{"compound": "Tl7Ag36Te22", "space_group": "Fm-3m, cubic", "method": "r2SCAN+rVV10", "calculated band gap [eV]": 0.00}